Calculated properties

orthorhombic SrScCuSeTe2 (space group Cmcm) was studied in DFT-PBEsol, where its unit-cell parameter a equals 4.120 angstrom, its lattice parameter b equals 13.99 angstrom and its unit-cell parameter c equals 10.32 angstrom. Within DFT-r2SCAN, Ge substituting for Ti in D019 Ti3In (space group P63/mmc) (1 in 18) is found to have a unit-cell parameter a of 5.920 angstrom, a unit-cell parameter c of 4.771 angstrom, an average distance from the dopant site to its 12 nearest neighbors of 2.917 angstrom and a relative change in volume per atom of -0.398 %. Within DFT-r2SCAN, chlorine at the bromine position in rhombohedral KIBr2 (space group R-3m) (1 out of 14) is found to have a unit-cell parameter a of 5.204 angstrom, a mean distance between the dopant and the closest atom of 2.619 angstrom and a relative change in volume per atom of -1.404 %. Hafnium at the vanadium position in tetragonal V4Co5Sb5 (space group I-4) (1 out of 8) was studied in DFT-r2SCAN, where its unit-cell parameter a equals 9.089 angstrom, its unit-cell parameter c equals 5.783 angstrom, its average distance from the dopant site to its 4 nearest neighbors equals 2.552 angstrom and its relative change in volume per atom equals 2.035 %. Within DFT-PBEsol, silicon at the nitrogen position (next to 1 In and 5 Sc) in tetragonal Sc2InN3 (space group P4/nmm) (16.7% Si doping) is found to have a unit-cell parameter a of 3.157 angstrom, a unit-cell parameter c of 16.36 angstrom, an average distance from the dopant site to its 6 nearest neighbors of 2.779 angstrom and a relative change in volume per atom of 16.47 %. Within DFT-r2SCAN, Cl substituting for Br (site 2 of 2) in CaH2PbO2Br2 (space group Cm) (1 in 8) is found to have a unit-cell parameter a of 11.46 angstrom, a lattice parameter b of 3.916 angstrom, a unit-cell parameter c of 7.371 angstrom, an average distance from the dopant site to its 2 nearest neighbors of 2.744 angstrom and a relative change in volume per atom of -0.769 %. Within DFT-HSE06, tetragonal Cu2InAlTe4 (space group I-4) is found to have a unit-cell parameter a of 6.160 angstrom, a unit-cell parameter c of 12.27 angstrom, a mass density of 5.559 g/cm³, an average nearest-neighbor distance ⟨dNN⟩ of 2.635 angstrom and a shortest interatomic distance d_min of 2.603 angstrom. Within r2SCAN+D3(BJ), bismuth at the sulfur position (site 2 of 3) in monoclinic titanium trisulphide (space group P21/m) (1 out of 24) is found to have a unit-cell parameter a of 5.008 angstrom, a lattice parameter b of 3.390 angstrom, a unit-cell parameter c of 8.936 angstrom, a mean distance between the dopant and the closest atom of 2.498 angstrom and a relative change in volume per atom of 2.111 %. Within DFT-r2SCAN, tetragonal Sr2Cu3NiAs4 (space group P-4m2) is found to have a unit-cell parameter a of 4.290 angstrom and a unit-cell parameter c of 9.923 angstrom. Within DFT-r2SCAN, orthorhombic TaVMn (space group Imma) is found to have a unit-cell parameter a of 4.954 angstrom, a lattice parameter b of 4.994 angstrom and a unit-cell parameter c of 6.731 angstrom. Within DFT-r2SCAN, zinc at the boron position (next to 1 C) in rhombohedral B6C (space group R-3m) (1 out of 48) is found to have a unit-cell parameter a of 5.565 angstrom, a unit-cell parameter c of 12.31 angstrom, a mean distance between the dopant and the closest atom of 1.877 angstrom and a relative change in volume per atom of 1.291 %. TiRh3 (space group Pm-3m) was studied in DFT-r2SCAN, where its unit-cell parameter a equals 3.825 angstrom. In experiments on TiRh3 (Pm-3m), a = 3.822 Å (Cu3Au type).